Calculated properties

At the DD-r²SCAN level, a pair made of a vacant oxygen site and an interstitial hydrogen atom in ordered Hf0.5Zr0.5O2 (Pc) (on the O site with 1 Hf + 2 Zr neighbours at a mean 2.11 Å, net spin 0 μB at charge +1 and 1 μB at charge 0) (remark: one charge is never the lowest (negative U); such values missed their lab check) shows a ΔE_rel at q = +1, initial geometry q = 0 of 1.01 eV, a Huang–Rhys factor for lattice relaxation after the charge-state change 0 → +1, evaluated in charge state +1 of 23, an effective vibrational quantum ħΩ at charge +1 along the generalized coordinate Q between charge states +1 and 0 of 36 meV, a ΔE_rel at q = 0, initial geometry q = +1 of 0.80 eV, a Huang–Rhys factor for lattice relaxation after the charge-state change +1 → 0, evaluated in charge state 0 of 20 and an effective vibrational quantum ħΩ at charge 0 along the generalized coordinate Q between charge states +1 and 0 of 32 meV. At the HSE06 on r²SCAN geometries level, interstitial Li at the Frank partial of interstitial type in Si (Fd-3m) (Burgers vector 1/3⟨111⟩, line along ⟨110⟩, fault plane (111), core structure: 5/7 ring, with every atom fourfold, one defect per 15.4 Å of line) (remark: the same calculation in r2SCAN missed its lab check) shows a dislocation binding energy of the defect with charge +1, positive if attractive of 0.29 eV.